Calculated properties

Within PBE, O4SnW (Pnna, No. 52) (under biaxial strain of +2.4% in the (010) plane) is found to have an average electron effective mass of 2.11 m0.
Within PET-OMat-S (machine-learned potential), AuCs2O6Pt (Fm-3m, No. 225) (P = 20 GPa) is found to have a volume per atom of 13.1 Å³/atom.
Within MACE-MPA-0 (machine-learned potential), MnFeSi4 (I422) is found to have a volume per atom of 12.5 Å³/atom.
Within PBE+U, EuMn4P12 (Im-3, No. 204) is found to have an enthalpy of formation of -0.45 eV/atom.
Within CHGNet 0.3.0 (machine-learned potential), AlGa2O6Sc (R3, No. 146) (under biaxial strain of -2% in the (0001) plane) is found to have a strain energy of 9.827 meV/atom and an average in-plane stress (σ_xx + σ_yy)/2 (tensile > 0) of -7.904 GPa.
Within PBE, Tl3SbO3 (R3m) (remark: without LO-TO splitting) is found to have a top zone-centre optical mode of 579 cm-1.
Within PBE, rock-salt BaSe (under biaxial strain of +2.4% in the (001) plane) is found to have a strain energy of 10.10 meV/atom and an average in-plane stress (σ_xx + σ_yy)/2 (tensile > 0) of 1.829 GPa.
A nanosheet of SeSn was studied in HSE06, where its calculated energy gap equals 1.20 eV.